Computed values

AuCo2Nb [Fm-3m, cubic], double counting: fixed, kelvin: 600 by PBEsol+DMFT at 600 K with a fixed double counting -> magnetic ions' share of the states at the poorer edge of the gap by DMFT, taken as 0 if there is no gap or a wide band sets it 0.0 %
CaCr2O4 (calcium chromite) [P21/m, monoclinic], double counting: following, kelvin: 600 by PBEsol+DMFT at 600 K -> magnetic ions' share of the states at the poorer edge of the gap by DMFT, taken as 0 if there is no gap or a wide band sets it 80 %, mean lasting moment of the Cr atoms by DMFT 2.9 μB
Ga2MnRbO5 [Ama2, orthorhombic], double counting: following, kelvin: 600 by PBEsol+DMFT at 600 K -> magnetic ions' share of the states at the poorer edge of the gap by DMFT, taken as 0 if there is no gap or a wide band sets it 17 %, mean lasting moment of the Mn atoms by DMFT 4.0 μB
RuOCl3 [P42/mnm, tetragonal], double counting: following, kelvin: 600 by PBEsol+DMFT at 600 K -> magnetic ions' share of the states at the poorer edge of the gap by DMFT, taken as 0 if there is no gap or a wide band sets it 0.0 %
In8Co16Zr7Sc [Fm-3m, cubic], double counting: fixed, kelvin: 600 by PBEsol+DMFT at 600 K with a fixed double counting -> magnetic ions' share of the states at the poorer edge of the gap by DMFT, taken as 0 if there is no gap or a wide band sets it 0.0 %
Fe2B7 [C2/m, monoclinic], u: 7.8, double counting: fixed, kelvin: 600 by PBEsol+DMFT at 600 K with U = 7.8 eV and a fixed double counting -> magnetic ions' share of the states at the poorer edge of the gap by DMFT, taken as 0 if there is no gap or a wide band sets it 0.0 %
Mn2NaAs2 [I4/mmm, tetragonal], double counting: fixed, kelvin: 600 by PBEsol+DMFT at 600 K with a fixed double counting -> magnetic ions' share of the states at the poorer edge of the gap by DMFT, taken as 0 if there is no gap or a wide band sets it 0.0 %
SrCoPH [P4/nmm] by PBEsol+DMFT at 600 K with a fixed double counting -> magnetic ions' share of the states at the poorer edge of the gap by DMFT, taken as 0 if there is no gap or a wide band sets it 0.0 %